1. PdTa2S4TeSe (space group Cm): rev-vdW-DF2 volume 21.0 Å³/atom
2. tetragonal Nb₇Ru (space group I4/mmm, no. 139): PET-OMat-S (machine-learned potential) volume 17.7 Å³/atom